Calculated properties

* MgZrPd2 (Fm-3m), (110) surface, 9.2 Å film: HSE06 (remark: doubtful) average DOS within approximately ±0.2 eV of the Fermi level 0.541 states/eV per atom
* Y2Pd2In (P4/mbm): PBEsol (remark: doubtful) average DOS within approximately ±0.2 eV of the Fermi level 0.481 states/eV per atom
* Ni3Cu2 (R-3m): optB88-vdW average DOS within approximately ±0.2 eV of the Fermi level 1.108 states/eV per atom, spin polarization around the Fermi energy -64.69 %, max. atomic spin moment m_s 0.595 Bohr magnetons
* Ni3Ga2Al (1 1 0) surface (P4/mmm), film thickness 8.1 Å: v2-sregTM average DOS within approximately ±0.2 eV of the Fermi level 0.511 states/eV per atom
* CaScAu4 (P4/mmm): WC average DOS within approximately ±0.2 eV of the Fermi level 0.466 states/eV per atom
* ScTi2Zn6 (10-10) surface (P6/mmm), film thickness 12.7 Å: OFR2 average DOS within approximately ±0.2 eV of the Fermi level 0.993 states/eV per atom
* MnCo3 (11-20) surface (P-6m2), film thickness 4.9 Å: r2SCAN average DOS within approximately ±0.2 eV of the Fermi level 0.663 states/eV per atom, spin polarization around the Fermi energy -50.96 %, max. atomic spin moment m_s 4.116 Bohr magnetons
* LaCoPdP2, (110) film, about 8 Å thick ({100} on the underlying tetragonal axes), with Ru for the outermost Co: HISS average DOS within approximately ±0.2 eV of the Fermi level 0.457 states/eV per atom